bare α-Al2O3(0001), C atom (bonded to 3 H and C; C-C 1.48 Å) of intact adsorbed acetylacetone (enol), coverage 0.73 per nm² by HSE06 ΔSCF on r2SCAN+rVV10 geometries (remark: not checked against measurements; at best metastable, as a reacted form is lower) -> EB(C 1s) − EB(C 1s of C bonded to 3 H and C in gaseous Hacac, 1.50 Å from its heavy neighbor) -0.20 eV
(2×2) phase of fcc-site O on Ir(111) at 1/4 ML coverage, Si atom (in SiH; bonded to H, and to O and 3 Ir of the surface; one of 2 alike) of reacted Si2H6 (split into HOSi (with O from the slab, on Ir), 4 × H (on Ir) and SiH (on Ir and O)), surface coverage 0.98 nm⁻² by r2SCAN on r2SCAN+rVV10 geometries (remark: other products may be lower) -> ground-state q_Bader(Si) 2.42 e, QTAIM charge of Si in the presence of the core hole, including the hole's charge 1.38 e, ΔN_Bader of the adsorbate (core-hole state minus ground state, overestimates charge transfer) 1.74
a-Si3N4 with an areal density of 4.3 per nm² for NH2 and 4.3 per nm² for NH, reaction [C5H7O2]* + Ru(EtCp)2 → EtCp* + [C5H7O2]Ru(EtCp) (Ru(EtCp)2 = bis(ethylcyclopentadienyl)ruthenium) at a full inhibitor layer of acetylacetone (enol) (bound by Hacac + NH2* → C5H7O2* + NH3; 3.4 per nm²), less one molecule per cell,, in-plane cell area 1.16 nm², pressure of the gas 10 Pa by transition-state theory on ωB97M-V//r2SCAN+rVV10 (remark: not checked against measurements; from a constrained structure, not a true saddle; its edge-sharing tetrahedra may be unusually reactive; one patch of a glass that a learned potential made; the final products' energy is unknown; the slab has a lower form; with estimated vibrations) -> base-10 logarithm of the per-site net rate in s⁻¹ at 150 °C, assuming no competing reactions -71.0, base-10 logarithm of the per-site net rate in s⁻¹ at 250 °C, assuming no competing reactions -57.7, base-10 logarithm of the per-site net rate in s⁻¹ at 350 °C, assuming no competing reactions -48.7
the gas-phase dissociative electron attachment e⁻ + CFClI2 → CFClI + I⁻ by B2GP-PLYP-D3(BJ)//ωB97X-D3(BJ) (remark: not checked against measurements) -> thermochemical threshold Eth(0 K) -1.10 eV
gaseous ReCl2, name: rhenium dichloride by ωB97X-D3(BJ) -> Hirshfeld charge on Re 0.48 e, Hirshfeld partial charge on each chlorine atom -0.24 e, Re Hirshfeld spin population 4.55, Hirshfeld spin population on each Cl atom 0.22
Zn-Hf co-doped wurtzite AlN with 8.33% Zn and 8.33% Hf on the cation sites, (0001) growth plane, +2% biaxial strain, disorder represented by a single quasi-random Al40Zn4Hf4N48 supercell by GGA-PBEsol (remark: the same calculation in r2SCAN+rVV10 missed its lab check) -> ion-clamped dielectric constant perpendicular to c 5.07, high-frequency dielectric constant parallel to the c axis 5.39
single gas-phase pair of neutral Co and Se atoms, collision: head-on, energy: CM frame, electronic state: lowest found by scalar-relativistic PBE0 (remark: not checked against measurements) -> distance of closest approach r0 at E = 1 eV 1.644 Å, distance of closest approach r0 at E = 3 eV 1.576 Å, distance of closest approach r0 at E = 10 eV 1.433 Å, distance of closest approach r0 at E = 30 eV 1.240 Å, distance of closest approach r0 at E = 100 eV 0.999 Å, distance of closest approach r0 at E = 300 eV 0.788 Å
monoclinic (P21/c) Hf0.5Zr0.5O2 with La on 6.25% of the cation sites and compensating vacancies on 1.56% of the O sites, clamped to the polar phase's (111) plane at -3% biaxial strain, in its own lowest orientation, one quasi-random Hf15Zr15La2O63 cell by LDA (remark: not checked against measurements) -> energy relative to the polar o-phase (Pca2_1) film 31.0 meV per formula unit
barium-doped Hf0.5Zr0.5O2 in the polar Pca2_1 phase, Ba on 3.12% of cation sites with compensating V_O on 1.56% of O sites, (001) growth plane, +2% biaxial strain, disorder represented by a single quasi-random Zr16Hf15BaO63 supercell by r2SCAN+rVV10 -> average effective coordination number of Ba 7.0, mean bond length around Ba 2.617 Å, average effective coordination number of Hf 6.5, mean bond length around Hf 2.138 Å, average effective coordination number of Zr 6.5, mean bond length around Zr 2.153 Å
Al(CH3)3* → Al(CH3)2* + CH3* on Ni(111) by harmonic transition-state theory on optB88-vdW//rev-vdW-DF2 (remark: the same calculation in rev-vdW-DF2 missed its lab check on barriers; it probably has a faster way to split; no saddle, as the path falls straight to the products) -> lg(k_fwd/s⁻¹) at 200 °C 12.5, lg(k_fwd/s⁻¹) at 300 °C 12.4, lg(k_fwd/s⁻¹) at 400 °C 12.4, log₁₀(k_−1/s⁻¹), reverse step, per site with θ = 1 for each reacting adsorbate, T = 300 °C 9.2, log₁₀ of the surface reaction probability per collision from the gas phase at 300 °C 0.0
5-layer stack of WSe2 in AbA BcB AbA BaB CbC stacking, stacking listed bottom to top, anions in uppercase by r2SCAN+rVV10 (remark: not checked against measurements) -> binding energy per interface between layers 22.05 meV/Å^2, dipole potential step (upper vacuum relative to lower vacuum) 48.6 mV, 2D electric polarization along the upward surface normal 0.430 pC/m
MIM capacitor stack with an amorphous Al2O3 dielectric and Pt(111) electrodes, interface #2 by HSE (remark: one small model of the interface; run without spin; this method failed its lab check on electron barriers) -> valence band offset between the electrode Fermi level and the oxide VBM 2.93 eV